DFT results

La2SeS (#166) by r2SCAN+rVV10 => single-crystal elastic constant C11 131 GPa, single-crystal elastic constant C12 45.5 GPa, single-crystal elastic constant C13 64.2 GPa, single-crystal elastic constant C33 112 GPa, single-crystal elastic constant C44 64.8 GPa, single-crystal elastic constant C14 30.8 GPa
Ta4AlB10 (P6/mmm) by DFT (r2SCAN) => single-crystal elastic constant C11 616 GPa, single-crystal elastic constant C12 89.6 GPa, single-crystal elastic constant C13 164 GPa, single-crystal elastic constant C33 420 GPa, single-crystal elastic constant C44 124 GPa
SrLa4Se5 (#12) by r2SCAN+rVV10 => single-crystal elastic constant C11 100 GPa, single-crystal elastic constant C12 63.5 GPa, single-crystal elastic constant C13 42.7 GPa, single-crystal elastic constant C22 115 GPa, single-crystal elastic constant C23 28.2 GPa, single-crystal elastic constant C33 133 GPa
TiTaTe4 (#12) by r2SCAN+rVV10 => single-crystal elastic constant C11 39.7 GPa, single-crystal elastic constant C12 19.4 GPa, single-crystal elastic constant C13 16.6 GPa, single-crystal elastic constant C22 98.0 GPa, single-crystal elastic constant C23 15.7 GPa, single-crystal elastic constant C33 85.3 GPa
Ca3IrO6 (#148) by DFT (r2SCAN) => single-crystal elastic constant C15 5.3 GPa
Zr2GaN (R-3m) by DFT (r2SCAN) => single-crystal elastic constant C11 280 GPa, single-crystal elastic constant C12 76.4 GPa, single-crystal elastic constant C13 106 GPa, single-crystal elastic constant C33 233 GPa, single-crystal elastic constant C44 89.9 GPa, single-crystal elastic constant C14 40.6 GPa
ZnSnF4 (#2) by DFT (r2SCAN) => single-crystal elastic constant C11 73.0 GPa, single-crystal elastic constant C12 21.4 GPa, single-crystal elastic constant C13 21.7 GPa, single-crystal elastic constant C22 76.2 GPa, single-crystal elastic constant C23 17.2 GPa, single-crystal elastic constant C33 69.3 GPa
Mg3Zn2 (#71) by DFT (r2SCAN) => single-crystal elastic constant C11 110 GPa, single-crystal elastic constant C12 37.8 GPa, single-crystal elastic constant C13 20.9 GPa, single-crystal elastic constant C22 85.9 GPa, single-crystal elastic constant C23 37.0 GPa, single-crystal elastic constant C33 85.7 GPa
Na3Ni2RuO6 (#12) by r2SCAN+U => single-crystal elastic constant C11 252 GPa, single-crystal elastic constant C12 87.9 GPa, single-crystal elastic constant C13 59.7 GPa, single-crystal elastic constant C22 253 GPa, single-crystal elastic constant C23 60.9 GPa, single-crystal elastic constant C33 194 GPa
Ba2Sb2As (Immm) by r2SCAN+rVV10 => single-crystal elastic constant C11 53.8 GPa, single-crystal elastic constant C12 33.9 GPa, single-crystal elastic constant C13 27.9 GPa, single-crystal elastic constant C22 66.2 GPa, single-crystal elastic constant C23 19.3 GPa, single-crystal elastic constant C33 102 GPa
MnHfF6 (#148) by r2SCAN+U => single-crystal elastic constant C15 -1.7 GPa
MgIn2Te2Se2 (#5) by r2SCAN+rVV10 => single-crystal elastic constant C44 22.8 GPa, single-crystal elastic constant C55 9.1 GPa, single-crystal elastic constant C66 21.1 GPa, single-crystal elastic constant C15 -1.0 GPa, single-crystal elastic constant C25 -0.4 GPa, single-crystal elastic constant C35 0.6 GPa